DFT results

RPBE on r2SCAN+rVV10 geometries gives one Mg atom on free-standing monolayer h-BN with a divacancy (remark: the same calculation in r2SCAN+rVV10 missed its lab check) an E<sub>b</sub> at the lowest-energy site, relative to the free atom (positive = bound) of 4.89 eV, a relative energy of the permeation transition state (reference: isolated atom) of -4.60 eV, an energy of the lowest-energy site referenced to the adatom on the pristine sheet of -4.94 eV and an energy relative to an adatom on the pristine sheet at the transition state for passing through of -4.65 eV.
rev-vdW-DF2 on r2SCAN+rVV10 geometries predicts that one Mo atom on suspended single-layer h-BN with a 21.8° tilt GB made of 5-7 rings, B-B bonded (remark: the same calculation in r2SCAN+rVV10 missed its lab check) has an E<sub>b</sub> at the lowest-energy site, relative to the free atom (positive = bound) of 0.73 eV, a relative energy of the permeation transition state (reference: isolated atom) of 1.63 eV, an energy of the lowest-energy site referenced to the adatom on the pristine sheet of -0.47 eV and an energy relative to an adatom on the pristine sheet at the transition state for passing through of 1.89 eV.
RPBE on r2SCAN+rVV10 geometries predicts that isolated Co atom on substrate-free 1H-WSe<sub>2</sub> single layer with two side-by-side through-thickness Se divacancies (remark: the same calculation in r2SCAN+rVV10 missed its lab check) has an E<sub>b</sub> at the lowest-energy site, relative to the free atom (positive = bound) of 3.23 eV, a relative energy of the permeation transition state (reference: isolated atom) of -2.47 eV, an energy of the lowest-energy site referenced to the adatom on the pristine sheet of -1.93 eV and an energy relative to an adatom on the pristine sheet at the transition state for passing through of -1.17 eV.
RPBE on rescaled r2SCAN geometries gives the Cu-C pair (Cu on Ir's site and interstitial C) in Ir in Fm-3m (108-site supercell, 3.36 Å apart, sharing 3 host neighbours, C beside 6 Ir) (remark: not checked against measurements) a binding energy (positive for attraction) of 0.227 eV.
r2SCAN+rVV10 gives one Au atom on free-standing pristine monolayer h-BN, at 4% biaxial tension (remark: this method missed its lab check) an E<sub>b</sub> at the lowest-energy site, relative to the free atom (positive = bound) of 0.62 eV, a relative energy of the permeation transition state (reference: isolated atom) of 6.40 eV, a formation energy at the most stable site, referenced to bulk Au of 3.19 eV and an energy of the penetration transition state referenced to bulk Au of 10.21 eV.
RPBE on r2SCAN+rVV10 geometries predicts that one Y atom on suspended single-layer h-BN with a 21.8° tilt GB made of 5-7 rings, B-B bonded (remark: the same calculation in r2SCAN+rVV10 missed its lab check) has an E<sub>b</sub> at the lowest-energy site, relative to the free atom (positive = bound) of 1.16 eV, a relative energy of the permeation transition state (reference: isolated atom) of 2.75 eV, an energy of the lowest-energy site referenced to the adatom on the pristine sheet of -1.22 eV and an energy relative to an adatom on the pristine sheet at the transition state for passing through of 2.70 eV.
HSE06+rVV10 on r2SCAN+rVV10 geometries gives one Rh atom on free-standing monolayer h-BN with a single B vacancy (remark: the same calculation in r2SCAN+rVV10 missed its lab check) an E<sub>b</sub> at the lowest-energy site, relative to the free atom (positive = bound) of 8.48 eV, a relative energy of the permeation transition state (reference: isolated atom) of -5.79 eV, an energy of the lowest-energy site referenced to the adatom on the pristine sheet of -7.53 eV and an energy relative to an adatom on the pristine sheet at the transition state for passing through of -4.84 eV.
PBEsol on rescaled r2SCAN geometries gives the H-H pair (interstitial H) in Ru in P63/mmc (96-site supercell, 3.47 Å apart, sharing 1 host neighbour, each H beside 6 Ru) (remark: not checked against measurements) a binding energy (positive for attraction) of -0.016 eV.